Simulation summary

| Compound | Symmetry | Method | Remark | Energy relative to the composition-weighted average of InGeTe and InPbTe in their R-3m forms [meV atom⁻¹] |
|---|---|---|---|---|
| monoclinic In2PbGeTe2 | Cm | vdW-DF3-opt1 | doubtful: it includes the strain energy of another functional's geometry | -0.536 |